First-principles data

Q: What does HSE06-D3(BJ)//r²SCAN+rVV10 give for the etch step (*Si)2(*SiH)SiCl + Cl2(g) → (*Si)2SiCl2 + *SiHCl (Cl2 breaking the Si-Si dimer bond) on silicon (100)-(2×1) with a single hydrogen on each dimer atom (cell area 1.18 nm²) (remark: r2SCAN+rVV10 missed its lab check on barriers; a lower path may exist)?
A: The activation barrier relative to the adsorbed state is 0.58 eV, the energy of the transition state relative to the isolated reactants is 0.28 eV, the activation barrier in the reverse direction is 3.69 eV and the maximum energy climb along the reaction path, from any state to a later one is 0.58 eV.

Task: estimate the HSE06-D3(BJ)//r²SCAN+rVV10 with a ωB97M-V cluster correction result for the etch step (*O)3SiH + HF(g) → (*O)3SiF + H2(g) (HF replacing H) on α-cristobalite SiO2(101) with 4.9 Si-H per nm² (in-plane cell area of 1.63 nm²) (remark: r2SCAN+rVV10 missed its lab check on barriers).
Answer: activation barrier relative to the adsorbed reactants 1.61 eV, E(TS) − E(separated reactants) 1.37 eV and E(TS) − E(adsorbed products) 2.85 eV